DFT results

With r²SCAN, we obtain for AcBi2 (C2/m) an α²F-weighted log-average phonon energy from r2SCAN of 6.3 meV, a clean-limit London penetration depth (r2SCAN) of 52 nm, an intrinsic coherence length ξ0 from r²SCAN of 1105 nm, a relative spread of the superconducting gap Δk across the Fermi surface in r2SCAN of 158 % and a twice the first moment of the Eliashberg function α²F(ω) of 29 meV².
Calculations on Ti2TeO6 (C2) with DD-r²SCANH with spin-orbit coupling yield a DD-r2SCANH minimum direct gap minus fundamental gap of 0.29 eV.
Calculations on WMo3Se8 (P-6m2) with r²SCAN+rVV10 yield a volume of 20.6 Å^3/atom.
Calculations on Al2WO6 (P4_2/mnm) (temperature: 300, grain: 20) with r²SCAN+U yield a r²SCAN+U Boltzmann transport lattice thermal conductivity κ_lat along [001] at 300 K of 14.37 W/(m·K).
Calculations on Tl2VO3 (P2_1/m) with r²SCAN+U, from the elastic constants yield a polycrystalline P-wave velocity VP of 2.74 km s⁻¹, a shear-wave speed in the polycrystal of 1.39 km s⁻¹ and a θD from the elastic constants Cij of 168 K.
With r²SCAN, we obtain for Cr3BeSiB4 (Imm2) a volume of 8.4 Å^3/atom.
Calculations on W4FeB4 (C2/m) with PBEsol yield an E_f of -0.47 eV/atom.
With r²SCAN+rVV10, we obtain for the (031) surface of RbKAuSb (Pmmn) a surface energy γ of 0.48 J/m^2.
Calculations on CaMnSb3 (111) (Pbcm) with r²SCAN yield a work function of 4.63 eV.
With r²SCAN, we obtain for Y6BeI12 (P-1) a calculated band gap Eg of 0.40 eV.
With r²SCANh, we obtain for Sr3Ga2As4 (C2/c) an εs of 16.7.
With r²SCAN+rVV10, we obtain for Be2SiS4 (I-4) a magnetic moment of 0.00 μB/atom.
Calculations on chalcopyrite zinc tin arsenide (103) with r²SCAN yield a surface energy γ of 0.76 J/m^2.
Calculations on WMoSe4 (P-6m2) with r²SCAN+rVV10 yield a magnetic moment of 0.00 μB/atom.
Calculations on CaZnAl2SnP4 (P3m1) (temperature: 300) with Boltzmann equation in PET-MAD, on a structure that the potential relaxed and DFT didn't yield a relative coherence contribution to the lattice thermal conductivity at 300 K (BTE, machine-learned potential) of 0.96 %, a fractional four-phonon scattering rate Γ4/Γ_tot of heat-carrying phonons at 300 K from the Boltzmann transport equation (BTE) using an ML interatomic potential of 7.3 %, a phonon mean-free-path at a normalised accumulated thermal conductivity of 0.5 at 300 K (Peierls–Boltzmann equation, ML interatomic potential) of 51.0 nm, a κ_lat (a axis, 300 K, MLIP-BTE) of 15.79 W/(m·K), a lattice thermal conductivity along the b axis at 300 K from the Boltzmann transport equation with a machine-learning potential of 15.79 W/(m·K) and a lattice thermal conductivity κL in the c direction at 300 K from the phonon BTE with a machine learning interatomic potential of 4.42 W/(m·K).
Calculations on beryllium telluride (P6_3mc) with full matrix elements in PBEsol, on HSE06's bands yield a μp (full-matrix-element calculation) of 620 cm2/V·s.
With r²SCAN, we obtain for the (10-14) surface of AgPdAl2O4 (R-3m) a surface energy γ of 1.13 J/m^2.
Calculations on the (100) surface of Ca3SnTe4 (Pm-3m) with r²SCAN+rVV10 yield a surface energy γ of 0.43 J/m^2.
Calculations on Li2LaScMg2Sb4 (P-3m1) (temperature: 300, bands: hse06, doping: 20) with Boltzmann transport with scattering in proportion to the density of states (r²SCAN's bands fitted to HSE06's, with spin-orbit coupling) yield a thermopower at 300 K for electron doping of 10²⁰ cm⁻³ in the DOS scattering model of -89 uV/K and a Seebeck coefficient at 300 K and a hole concentration of 10²⁰ cm⁻³ (scattering rate proportional to the DOS) of 20 uV/K.
With r²SCAN+rVV10, we obtain for stibiocolumbite (NbSbO4) a bulk elastic modulus of 84 GPa.
With r²SCAN, we obtain for ZnMn2N3 (Immm) a theoretical density of 6.52 g/cc, a cohesive energy of 4.05 eV/atom and a N(EF) of 0.237 per eV per atom.
Calculations on Ca2Pt3O8 (R-3m) (temperature: 300) with r²SCAN yield a lattice contribution to the thermal conductivity at 300 K, maximized over direction (Boltzmann equation, r2SCAN functional) of 32.41 W/(m·K), a mean κ_lat at 300 K with no phonon–isotope scattering (r2SCAN phonon BTE) of 27.25 W/(m·K), a four-phonon contribution to the total scattering rate of heat-carrying phonons at 300 K (BTE, r2SCAN) of 2.9 %, a phonon mean free path at 50% cumulative lattice thermal conductivity at 300 K (BTE, r2SCAN) of 116.4 nm, a lattice thermal conductivity along the a axis at 300 K from the Boltzmann transport equation with r2SCAN of 32.41 W/(m·K) and a lattice thermal cond. κ_latt ∥ b (T = 300 K, r2SCAN, Boltzmann eq.) of 32.41 W/(m·K).
Calculations on ferroelectric perovskite cadmium titanium oxide (Pna2_1) with r²SCANh yield an E_f of -2.55 eV/atom. As measured, CdTiO3 (phase not stated) has a formation enthalpy of -1231.8 kJ/mol (298 K).
Calculations on DyScS3 (Pnma) with r²SCANh, of the electrons alone, at long wavelengths yield an optical birefringence of 0.073 and an index of refraction (n) of 2.606.